Simulation summary

We ran r2SCAN with HSE06 band edges on orthorhombic Ba2CaPd3O6 [Fmmm] (remark: only lower bounds) and found that its p type limit above valence band is -0.78 eV and its n type limit below conduction band is 1.30 eV.
We ran r2SCAN with HSE06 band edges on tetragonal MgBeSn2P4 [I-4] and found that its p type limit above valence band is 0.59 eV and its n type limit below conduction band is 0.23 eV.
When cubic NaBa4Sb3O12 [Im-3m] is calculated with r2SCAN with HSE06 band edges, the p type limit above valence band is 1.17 eV and the n type limit below conduction band is -0.52 eV.
We ran r2SCAN with HSE06 band edges on half-Heusler yttrium platinum antimonide and found that its p type limit above valence band is -1.41 eV and its n type limit below conduction band is -0.55 eV.